DFT results

Calculations on the recoil ejection of O from the surface of fluorinated monoclinic ZrO2(001) with 7.5 bridging F per nm² (one trajectory with 12.27 eV imparted along the outward normal to O lying 1.75 Å below the uppermost atom and held to the surface by 3 O-Zr bonds, 1.07 nm² surface cell at 0 K) with r2SCAN molecular dynamics yield an E⊥(O) at t = 4.48 fs of 11.47 eV, an E⊥(O) at t = 9.2 fs of 9.87 eV, an E⊥(O) at t = 13.49 fs of 7.94 eV, an E⊥(O) at t = 19.48 fs of 5.34 eV, an E⊥(O) at t = 26.56 fs of 4.07 eV and an E⊥(O) at t = 33.38 fs of 2.97 eV. Calculations on the anatase polymorph of TiO2 with 1 La and 1 Sb incorporated substitutionally at Ti sites for every 16 formula units (space group P1, fully optimized lattice, most stable atomic arrangement found) with DFT (PBEsol) (remark: not checked against measurements; functionals give different space groups) yield a lowest optical phonon frequency ω(Γ) for the 48-atom cell with no LO-TO correction of 50 cm-1 and a frequency of the highest zone-center optical mode (48 atoms per cell, no LO/TO splitting) of 903 cm-1. With r2SCAN+rVV10, we obtain for the 4-cation-layer brookite TiO2(111) slab in vacuum (hkl in the 9.2 × 5.4 × 5.1 Å cell setting, 4 HF/74 Å² adsorbed on each face) (remark: not checked against measurements) a γ_surf (mean of both faces, relative to the crystal and free HF at 0 K) of -0.26 J m⁻² and a ΔE_ads per HF vs. the bare slab (exothermic if negative) of -1.706 eV. Calculations on Sn on Ga's site near the interface of amorphous HfO2 on amorphous InGa3Zn2O8 (1.2 Å into the amorphous InGa3Zn2O8 from interface 1) with TASK (remark: one site in one model; one charge is only metastable; includes a wider rearrangement of the stack; the same calculation in HSE06 missed its lab check) yield a thermodynamic charge-state transition energy (+1/0) measured from the valence band top of amorphous InGa3Zn2O8 of 4.50 eV.